r2SCAN on HSE06 geometries gives the (La(Hf) + Sc(Hf)) complex in monoclinic HfO2 (charge -1, spin 1/2, about C1 symmetry, nucleus: Hf with 7 O at 2.01 to 2.32 Å, 2.07 Å from the atom with the most spin) (remark: this charge is never the stable one) a N↑ − N↓ in the atom's Voronoi cell of -0.014 electrons.

HISS predicts that Pt on Mg's site in MgO (Fm-3m) (net spin 2 μB at charge 0 and 1 μB at charge -1) (remark: from an extrapolated curve; such barriers missed their lab check, and real ones can be far lower) has a classical barrier to electron trapping by the defect in charge state 0, from configuration-coordinate curves of 0.08 eV.

PBEsol ΔSCF on r2SCAN+rVV10 geometries predicts that a W atom (in Cl4W; bonded to 4 Cl, and to 3 Rh of the surface) of the adsorbed product of the step WCl5 → WCl4* + Cl* on clean Rh(111) surface (θ = 1.01 nm⁻²) (remark: not checked against measurements; the product may have lower forms; less sure for a transition metal in a compound) has a XPS chemical shift of W 4f7/2 vs. W bonded to 6 F in WF6(g) (adsorbate-free surface work function added) of -7.46 eV.

DD-r2SCAN predicts that the (Ga(Zr) + V(O)) complex in monoclinic O2Zr (P2_1/c) (lowest-energy structure taken separately for each charge) (remark: not checked against measurements) has a (+2/+1) CTL above the VBM of 0.90 eV, a pressure coefficient of the (+2/+1) transition level relative to the valence band maximum of -3 meV/GPa and a d[E_C − ε(+2/+1)]/dP of 5 meV/GPa.

r2SCAN+rVV10 gives a single Pt atom adsorbed on Mo(211) (remark: this method missed its lab check on barriers; the slab's magnetism may be an artefact) a ΔE_hop, easy direction of 0.420 eV, a hopping diffusion barrier E_hop along the next-easiest direction after the easiest of 1.218 eV and a surface exchange barrier of 1.483 eV.

HSE06 hybrid DFT predicts that the indium vacancy (V_In) close to the interface of arsenic-terminated In0.5Ga0.5As(001) with Al2O3 (2.3 Å deep in In0.5Ga0.5As at the lower interface 2, As-terminated In0.5Ga0.5As(001)/Al2O3, 4 As neighbours) (remark: one site in one model; one charge is only metastable; the defect moves or rebonds away from this site; this method missed its lab check) has a (0/-1) charge transition level above the VBM of amorphous Al2O3 of 4.44 eV and an E_c − E(0/-1), amorphous Al2O3 of 0.99 eV.

RPBE predicts that TiO2 (P42/mnm) (rutile-type structure, in shear on (010) along [001], other stresses relaxed) (remark: past the first instability in r2SCAN) has a τ_true at shear strain γ = 3.5% of 3.86 GPa, a τ_true at shear strain γ = 7% of 7.61 GPa, a τ_true at shear strain γ = 10.5% of 11.2 GPa, a τ_true at shear strain γ = 14% of 14.6 GPa, a τ_true at shear strain γ = 17.5% of 17.6 GPa and a τ_true at shear strain γ = 21% of 20.2 GPa.

rev-vdW-DF2 gives an ordered monolayer of the alcohol C8H18O (R-OH → RO* + ½ H2, R = octyl) on bare Ag(111) surface (remark: this kind of calculation missed its lab check) a coverage Γ of lowest E per molecule (tested at 3.97, 4.63 and 5.56) of 4.63 molecules/nm².

HSE06 at r2SCAN's lattice predicts that N on O's site next to a vacancy of La in hexagonal La2O3 (P-3m1) (charge +4, at a 4-fold site of O, C1 symmetry, local vibrational mode: the highest of 6) (remark: its lab check passed, but had no case like this) has a harmonic vibrational frequency of 1537 cm⁻¹.

rev-vdW-DF2 gives atomic H adsorbed on Al-terminated γ-TiAl(110) precovered with 13.9 N per nm² (supercell area of 1.37 nm²) (remark: the surface itself rearranges; the layer has a lower arrangement that the search missed; may include a further rebuilding of the surface) a shortest H–Al bond length between adsorbate and surface of 1.76 angstrom.

r2SCAN meta-GGA gives a free-standing 0.65 nm thick (110) film of Al3Ru2 (I4/mmm) (3-monolayer film, J ∥ [1-10], 300 K) (remark: not checked against measurements) a conductance per unit width in the ballistic limit (Fermi energy shifted by -0.2 eV) of 5.50 G₀/nm, a conductance per unit width in the ballistic limit (Fermi energy shifted by -0.1 eV) of 5.94 G₀/nm, a conductance per unit width in the ballistic limit (Fermi energy shifted by +0.1 eV) of 4.97 G₀/nm and a conductance per unit width in the ballistic limit (Fermi energy shifted by +0.2 eV) of 4.94 G₀/nm.

PBEsol on r2SCAN geometries gives Cr migration by the interstitial mechanism in HfC (Fm-3m) (remark: not checked against measurements) a migration barrier in all three dimensions of 1.27 eV and a solution energy at the highest saddle point, relative to bulk Cr of 8.29 eV.

ωB97M-V/SMD//B3LYP-D4 gives the intermediate in the aqueous oxidation of the Si-Si bond of Si(SiH3)(SnH3)(OH)-SiH3 (a cluster model of SiGeSn) by H2O2 (3 further explicit waters, etchant at 1 mol/L, multistep oxidation; at this point: adduct) a bond order (Wiberg) of the Si–Si linkage to the departing fragment of 0.95, an intrinsic atomic orbital partial charge on the central silicon atom of 0.87 e and an intrinsic atomic orbital (IAO) charge of the departing silicon of 0.35 e.

HSE06 hybrid DFT predicts that Be on Ga's site next to a vacancy of As in zinc-blende GaAs (F-43m) (net spin 0 μB at charge 0 and 1 μB at charge -1, in a metastable form at charge 0) (remark: one charge is never the lowest (negative U)) has a ΔQ in the one-dimensional configuration coordinate diagram (0/-1) of 5.48 amu^½ Å and a largest atom displacement on changing charge state, 0/-1 of 0.60 angstrom.

HSE06 on r2SCAN geometries gives an In atom (bonded to 5 O; 2.96 Å from the defect) at an O vacancy with one H 3.1 Å away (charge -1; as H on metal; the missing O was bonded to 2 Ga and 1 Zn; the metals nearest to the vacant site are In at 1.8 Å, Zn at 2.1 Å, Ga at 2.7 Å, In at 3.0 Å and Ga at 3.1 Å) in amorphous oxide with a metal composition of In:Ga:Zn = 1:1:2 (remark: such values missed their lab check, which had only other elements; a learned potential made the glass; it may ionize in a larger cell; metals trap two of the electrons, and in HSE06 such forms are almost never as stable as charge +1; the sign means little, as η is near 1) a C_Q (e²qQ/h) of ¹¹⁵In of -247 MHz.

r2SCAN meta-GGA gives the point defect Ga(Ti) in C2SiTi3 (P6_3/mmc) (energetically preferred site among the inequivalent ones) (remark: not checked against measurements) a Ga impurity formation energy, referenced to bulk Ga and bulk Ti of 3.87 eV.